Computed values

formula, space group, method, median optical transition energy [eV]
MgNb2O5, Cmcm, MS2, 2.203